Simulation summary

Q: What does r2SCAN+rVV10 give for rock-salt PaC?
A: The ratio of the second-greatest to the greatest of the three principal plasma energies is 1, the share of sunlight that a flat surface absorbs is 50 %, the transmittance of daylight through a film 200 nm thick is 0.00 %, the plasmonic quality −ε1/ε2 at 555 nm is 0.00, the reflectance at 555 nm is 37 % and the contrast of the reflectance between polarisations at 555 nm is 0 points.

Task: estimate the DFT-r2SCAN result for Sc3Bi2Se in Fddd.
Answer: ratio of the second-greatest to the greatest of the three principal plasma energies 0.99, share of sunlight that a flat surface absorbs 57 %, transmittance of daylight through a film 10 nm thick 33 %, plasmonic quality −ε1/ε2 at 633 nm 0.00, reflectance at 633 nm 40 % and contrast of the reflectance between polarisations at 633 nm 4 points